Within transition-state theory on optB88-vdW//r2SCAN+rVV10 (no better than guessing on published processes), the initial uptake of RuO4 after the inhibitor CF3COOH (100 Pa; a full layer wherever it stays) on bare TiN(100) vs. amorphous SiO2 (4.1 OH nm⁻²) (gas-phase precursor at a pressure of 10 Pa) (remark: r2SCAN+rVV10 missed its lab check on sticking probabilities; first steps on ideal surfaces, not a film's selectivity; one patch of a glass that a learned potential made; the limits are for a further step that takes 1 s or no time; the slab has a lower form; this approach missed its lab check on selectivity; uptake on TiN(100) is rough) is found to have a lower bound on log₁₀(r_TiN(100)/r_SiO2) at 150 °C of -16.8 and an upper bound on log10(r_TiN(100)/r_SiO2) at 150 °C of -4.7.

Within transition-state theory on r2SCAN-D4//PBE0-D3(BJ), the gas-phase reaction Ti(C5Me5)(OMe)3 + NH3 → Ti(C5Me5)(NH2)(OMe)2 + MeOH (remark: not checked against measurements; the saddle lies below the separated products; the barrier from the reactants' complex may be much higher) is found to have a base-10 logarithm of the per-molecule reaction rate in s⁻¹ at 200 °C and p(co-reactant) = 100 Pa of -4.5, a base-10 logarithm of the per-molecule reaction rate in s⁻¹ at 300 °C and p(co-reactant) = 100 Pa of -3.4 and a base-10 logarithm of the per-molecule reaction rate in s⁻¹ at 400 °C and p(co-reactant) = 100 Pa of -2.6.

gaseous AsOBr⁺ (doublet, cation of: bromooxoarsenic) was studied in ωB97X-D3(BJ), where its r(As-O) equals 1.682 Å, its r(As-Br) equals 2.225 Å and its θ(Br–As–O) equals 93 degrees.

ZnO (wurtzite), Ti content 4.17% of cation sites, compensating cation vacancies 4.17% of cation sites (0 GPa, Zn44Ti2O48 quasirandom supercell, single configuration, one polar domain) was studied in GGA-PBEsol (remark: not checked against measurements), where its piezoelectric stress coefficient e33 equals 1.25 C/m², its piezoelectric stress coefficient e31 equals -0.61 C/m², its piezoelectric stress coefficient e15 equals -0.44 C/m² and its piezoelectric modulus e31,f of a laterally clamped film equals -1.24 C/m².

Within rev-vdW-DF2, the reaction CH3NCHC(CH2)O* → CH3NCC(CH2)O* + H* on Ni-terminated δ-Ni2Si(100) (axes b < a < c) is found to have a d(C–H) at the transition state for the bond being cleaved of 1.75 Å, an imaginary frequency of the transition state (magnitude, rigid slab) of 575 cm^-1, a net Bader charge on the adsorbate in the activated complex of -1.65 e and a ΔZPE‡ (forward) of -0.16 eV.

Within DD-PBE0 on HSE06 geometries, Fe at the Hf position in monoclinic hafnium oxide (P2_1/c) (charge 0, spin 2, about C1 symmetry, nucleus: O with 1 Fe at 2.02 Å and 2 Hf at 2.06 to 2.12 Å, 2.02 Å from the atom with the most spin) (remark: the ground state is unsure) is found to have an a_iso(¹⁷O) of -19.4 MHz, a ¹⁷O dipolar hyperfine coupling T (A∥ = a_iso + 2T) of -4.03 MHz, a ¹⁷O quadrupolar coupling constant C_Q of -2.68 MHz and a site spin magnetisation (Voronoi-cell integration) of 0.166 electrons.

Within HSE, a vacancy of Hf in HfSiO4 (I41/amd) (in its lowest form at each charge) (remark: a doubtful state; not checked against measurements) is found to have a (-2/-4) charge transition level above the VBM at -1.5% hydrostatic volume change of 2.215 eV, a (-2/-4) charge transition level above the VBM at +1.5% hydrostatic volume change of 2.075 eV, a Fermi level above E_V at which the stable charge state changes between -2 and -4, with -2% biaxial strain in the (001) plane of 2.256 eV, a Fermi level above E_V at which the stable charge state changes between -2 and -4, with +2% biaxial strain in the (001) plane of 2.057 eV, a CTL (-2/-4) from the valence band edge at -1% strain, [100] uniaxial loading, most favourable orientation of 2.197 eV and a CTL (-2/-4) from the valence band edge at +1% strain, [100] uniaxial loading, most favourable orientation of 2.148 eV.

Si2Cl6* dissociation to 2 SiCl3* on the Si termination of CoSi2(111) was studied in RPBE//rev-vdW-DF2 (remark: only an estimate, as no saddle converged), where its apparent activation energy relative to the gas-phase reactant equals 2.45 eV.

WF6 adsorbed on bare α-MoO3(010) (coverage 0.77 per nm², intact) was studied in r2SCAN+rVV10, where its min. nonbonded d(F···Mo), F in adsorbate, Mo in surface equals 3.38 Å and its largest W-F bond length change, adsorbed minus free molecule equals 0.017 Å.

Within B2GP-PLYP-D3(BJ)//ωB97X-D3(BJ), the H⁻ + Rh(CO)3⁺ ion-pair channel of gas-phase RhH(CO)3 under electron impact (remark: not checked against measurements) is found to have a 0 K thermochemical limit for the reaction of 10.07 eV.

the Mo(CH3C(CH2)(CH3)N) moiety bound to the (110) face of elemental molybdenum was studied in rev-vdW-DF2, where its sum of net atomic Bader charges over the adsorbate equals -1.14 e, its work-function difference between the surface with and without the adsorbate, one adsorbate per 1.12 nm² equals -0.86 eV and its top harmonic vibrational frequency of the adsorbed species equals 3007 cm^-1.

Within r2SCAN+rVV10, the reaction SiMe3* → SiMe2* + Me* (further dissociation; following SiMe3(NMe2) → SiMe3* + NMe2*; the grafted Si is bonded to three Cu of the surface) on uncovered Cu(111) surface (0.88 nm² supercell) is found to have a transition-state interatomic distance of the Si–C bond broken in the reaction of 2.74 Å and a ν_i(TS), lower bound of 116 cm^-1.

the gas-phase dissociative ionization e⁻ + SnClBr2 → SnBr2 + Cl⁺ + 2 e⁻ was studied in PBE0-D3(BJ)//ωB97X-D3(BJ) (remark: not checked against measurements), where its 0 K thermochemical limit for the reaction equals 14.98 eV.

Within r²SCAN, wurtzite Al0.75Sc0.25N with B on 8.33% of the cation sites ((0001) film at +1% biaxial strain, one quasi-random Al32Sc12B4N48 cell) (remark: not checked against measurements) is found to have a stiffened longitudinal acoustic velocity along c of 9.20 km s⁻¹.

Sb_Al in γ-TiAl(110) (Al termination, depth 5.5 Å) (reference cell for Miller indices: 4 atoms) was studied in BEEF-vdW on rescaled rev-vdW-DF2 geometries (remark: the same calculation in rev-vdW-DF2 missed its lab check on pure metals), where its energy change on replacing one aluminum atom with antimony drawn from gaseous SbH3 less 3/2 H2, the removed atom going to solid aluminum equals -0.93 eV.

V_O in a-InGaZnO4 (cooling rate 3 K/ps) (O-In2Zn1 sites, averaged) was studied in r²SCAN (remark: a learned potential made the glass; not checked against measurements), where its energy relative to the mean O site, charge state +2 equals -0.06 eV.